Simulation summary

1. Na2BaSiSe4 in I-42m: MVS hole mass (harmonic mean over directions) 1.093 m_e